First-principles data

We ran r²SCAN on HSE06 geometries on the Mn–Sn complex (Mn_Ga–Sn_Ga) in gallium nitride (charge 0, spin 5/2, about C1 symmetry, nucleus: Ga with 4 N at 1.90 to 1.98 Å, 3.23 Å from the atom with the most spin, the lower in isotropic coupling's size of 2 such) (remark: the isotropic part lacks core polarization; in a test radical the isotropic part was over 25% off the all-electron value) and found that its ⁶⁹Ga isotropic hyperfine coupling is 11.3 MHz and its Ga-69 dipolar hyperfine constant A_dip (A∥ = A_iso + 2A_dip) is 0.67 MHz.
We ran r²SCAN on HSE06 geometries on the Hf–O complex (Hf_Ga–O_i) in beta-gallium oxide (charge 0, spin 1/2, on the Ga site with 6 O at a mean 2.00 Å, about C1 symmetry, nucleus: Ga with 4 O at 1.83 to 1.89 Å, 2.37 Å from the atom with the most spin) (remark: this charge is never the stable one; the isotropic part lacks core polarization; in a test radical the isotropic part was over 25% off the all-electron value) and found that its ⁶⁹Ga isotropic hyperfine coupling is -40.6 MHz and its Ga-69 dipolar hyperfine constant A_dip (A∥ = A_iso + 2A_dip) is -1.07 MHz.
When Cd on Ga's site next to interstitial H in zinc-blende GaP [F-43m] (charge -1, spin 1/2, about C3v symmetry, nucleus: Ga with 4 P at 2.34 to 2.36 Å, 4.89 Å from the atom with the most spin, mean of 3 alike) is calculated with r²SCAN on HSE06 geometries (remark: this charge is never the stable one; the isotropic part lacks core polarization; in a test radical the isotropic part was over 25% off the all-electron value), the ⁶⁹Ga isotropic hyperfine coupling is 37.5 MHz and the Ga-69 dipolar hyperfine constant A_dip (A∥ = A_iso + 2A_dip) is 1.07 MHz.
We ran hybrid DFT (HSE06) on Mn replacing Ga in gallium arsenide (charge 0, spin 2, about C3v symmetry, nucleus: Ga with 4 As at 2.43 to 2.46 Å, 4.04 Å from the atom with the most spin, mean of 6 alike) (remark: the isotropic part lacks core polarization) and found that its ⁶⁹Ga isotropic hyperfine coupling is 18.0 MHz and its Ga-69 dipolar hyperfine constant A_dip (A∥ = A_iso + 2A_dip) is 0.76 MHz.